DFT results

Within r2SCAN+rVV10//rev-vdW-DF2, the surface reaction HCN* → CH* + N* on the Si-terminated MnP-type RhSi(011) surface (axes b < a < c) (remark: the same calculation in rev-vdW-DF2 missed its lab check) is found to have a reaction barrier measured from the adsorbed reactant of 2.43 eV and an apparent activation barrier, referenced to the gas-phase reactant of 1.26 eV.

one Nb atom on free-standing monolayer 1H-NbS2 with two S vacancies, one in each face and as close as they can be (at the transition state for passing through) was studied in rev-vdW-DF2, where its E_def of the sheet equals 2.56 eV.

W_Si in Si (in its lowest form at each charge) was studied in DD-r2SCAN, where its Ω_rel at q = 0 equals 6.4 Å^3, its biaxial strain coefficient of the formation energy, (001) plane, tensile strain positive, charge state q = 0 equals -50 meV/% and its formation energy change per unit tensile strain under [110] uniaxial stress, defect charge 0 equals -23 meV/%.

the gas-phase dissociative ionization e⁻ + AlMe(iPr) → AlMe + iPr⁺ + 2 e⁻ was studied in CCSD(T)//ωB97X-D3(BJ) (remark: not checked against measurements), where its thermochemical threshold at 0 K equals 8.81 eV.

a free-standing (110) film of 8 cation layers cut from monoclinic (P21/c) ZrO2 (at -1.5% biaxial strain, bare) was studied in r2SCAN+rVV10 (remark: the same calculation in HSE06 missed its lab check; the k-mesh can miss a band edge), where its ionization energy from the bulk VBM averaged over both surfaces equals 6.19 eV.

Within DD-PBE0 on r2SCAN geometries, an Be atom dissolved interstitially in amorphous Si3N4 (charge +2, Fermi level at mid-gap, mean over cells' lowest sites) (remark: not checked against measurements; a learned potential made the glass; the guest binds to a flaw of the glass in some cells) is found to have a solution energy relative to a free beryllium atom of -4.26 eV.

Y_Al in InAl7N8 (Cm) (an ordered alloy, on the 2a site with 4 N neighbours at a mean 1.91 Å) was studied in DFT-r2SCAN, where its number of unpaired electrons per defect of charge +1 equals 1 and its number of unpaired electrons per defect of charge 0 equals 0.0.

Within rev-vdW-DF2, a single F-for-Ni substitution (site depth 4.4 Å) in Ni-terminated δ-Ni2Si(100) (axes b < a < c) is found to have a height of the fluorine atom over the uppermost atoms of the pristine surface of -4.06 Å, a shift of F from its lattice site of 0.62 Å, a F–Si NN distance of 1.80 Å, a partial charge on F from Bader analysis of -0.89 e and a maximum host-atom displacement of 0.27 Å.

An In atom (bonded to 6 O at 2.15 to 2.42 Å) in a-In2O3 (defect-free, quenched sample 4) was studied in HSE06 on r2SCAN geometries (remark: such values missed their lab check, which had only other elements; a learned potential made the glass), where its ¹¹⁵In quadrupole coupling C_Q (eQV_zz/h) equals 129 MHz.

Within r2SCAN with half a core hole, an O atom (neighbours Ga at 1.89 Å (which has 5 O), In at 2.17 Å (6 O), In at 2.24 Å (6 O), In at 2.36 Å (6 O)) in amorphous InGaZnO4 quenched at 3 K/ps (defect-free, quenched sample 4, 1 eV broadening, energy scale calibrated to ZnO's measured peak) (remark: not checked against measurements; a learned potential made the glass) is found to have a σ_peak (O K-edge absorption, 1st of 2 peaks) of 1.02 Mb and a X-ray absorption cross-section σ at the 2nd of 2 O K-edge peaks of 1.17 Mb.

The initial uptake of bis(ethylbenzene)molybdenum with no inhibitor on pristine Mo(110) compared to a-TiO2 with a surface OH density of 4.1 per nm² (precursor at 10 Pa) was studied in transition-state theory on optB88-vdW//r2SCAN+rVV10 (no better than guessing on published processes) (remark: r2SCAN+rVV10 missed its lab check on sticking probabilities; first steps on ideal surfaces, not a film's selectivity; one patch of a glass that a learned potential made; this approach missed its lab check on selectivity; uptake on Mo(110) may be too high; uptake on TiO2 may be too low), where its log10[uptake rate on Mo(110) / uptake rate on TiO2] at 150 °C equals 0.0.

Within r2SCAN with HSE06 band edges, interstitial Ag in MgO (Fm-3m) (remark: a lower state may be missing; an unsure finite-size correction) is found to have a ZPL position for electron capture by a center of charge +2 of 5.38 eV, a lattice reorganization energy λ (e⁻ capture, initial q = +2) of 1.13 eV, a mean phonon energy ħω for electron capture at q = +2 of 69 meV, a classical electron capture barrier ΔEb (initial charge +2) of 3.98 eV and an emission FWHM at 300 K for electron capture in charge state +2 of 0.71 eV.

[0001](10-10) slip in InAs (P63mc) (between atomic planes 2.49 Å apart) was studied in PBEsol on r2SCAN geometries (remark: not checked against measurements; the true top may lie between two points), where its γus (normal relaxation only) equals 1070 mJ/m².

Within PBEsol ΔSCF on r2SCAN+rVV10 geometries, a surface O atom (bonded to 2 Hf, and to C of the adsorbate; 0.5 Å below the adsorbate-free surface's top heavy atom) beside intact adsorbed hexafluoroacetylacetone (enol) on hydroxylated monoclinic HfO2(-111) surface (2.3 terminal OH/nm², 2.3 bridging OH/nm²) (coverage 0.76 per nm²) (remark: its lab check passed, but had no case like this; at best metastable, as a reacted form is lower; a bond of the surface opens) is found to have a BE(O 1s) relative to E_vac of the surface prior to adsorption (single-line experimental calibration) of 537.10 eV and a ΔBE(O 1s) vs. the substrate peak of 1.75 eV.

A Mo atom (in C12H10Mo; bonded to 10 C, and to 2 Ru of the surface) of reacted Mo(C6H6)2 (split into C12H10Mo (on Ru) and 2 × H (on Ru)) on adsorbate-free Ru(0001) (coverage 0.99 per nm²) was studied in PBEsol ΔSCF on r2SCAN+rVV10 geometries (remark: its lab check passed, but had no case like this; its calibration, in a metal, may not carry over; other products may be lower; less sure for a transition metal in a compound), where its Mo 3d5/2 XPS peak position on a Fermi-referenced binding-energy scale calibrated with one measured line equals 227.97 eV.

Within r2SCAN+rVV10, the reaction O-AlMe2* + H2O → O-AlMe(OH)* + CH4 (co-reactant's ligand exchange; following O-H* + AlMe3 → O-AlMe2* + CH4; the grafted Al is bonded to one O and one OH of the surface) on OH-terminated α-cristobalite SiO2(101), 4.9 single SiOH/nm² (1.63 nm² cell) (remark: this method missed its lab check on barriers) is found to have an activation energy with respect to the adsorbed reactant of 0.72 eV, a relative energy of the transition state (zero = separated reactants) of -0.22 eV and an energy barrier of the reverse surface reaction, from adsorbed products of 0.99 eV.